amorphous InGaZnO$_4$ (a-InGaZnO$_4$), O atom (bonded to 1 Ga and 3 Zn; 3.25 Å from the defect) at interstitial H (charge -1; as a hydroxyl; nearest metals Zn at 2.5 Å, Ga at 2.7 Å, Zn at 2.7 Å, In at 2.8 Å and Zn at 2.8 Å); HSE06 on r²SCAN geometries (remark: such values missed their lab check; a learned potential made the glass; metals trap two of the electrons, and in HSE06 such forms are almost never as stable as charge +1; includes a lasting rearrangement of the glass); ¹⁷O quadrupolar coupling constant C_Q: 3.54 MHz